Calculations on an adsorbed layer of atomic nitrogen on the Al/Ni-terminated NiAl(110) surface (N areal density 10.0 atoms nm⁻²) with r2SCAN+rVV10 on rescaled rev-vdW-DF2 geometries (remark: the same calculation in rev-vdW-DF2 missed its lab check on pure metals; the layer reconstructs the surface, and other reconstructions may be lower; metastable, as a structure with a displaced host atom lies over 1 eV lower) yield a mean E_ads per N from NH3(g) with release of 3/2 H2(g), negative for exothermic adsorption of 0.94 eV.